First-principles data

| crystal | space group | case | theory | remark | mean distance to the nearest neighbour [Å] | distance between the film's outermost nuclei [Å] | shortest distance between two atoms [Å] |
|---|---|---|---|---|---|---|---|
| CoRuMnV(110) slab | No. 216 | d_slab = 6.2 Å | DFT-r2SCAN | doubtful | 2.480 | 4.599 | 2.423 |
| BaPdSn3 | I4mm | (100) surface, 9.8 Å film | DFT-r2SCAN | - | 2.863 | 7.628 | 2.580 |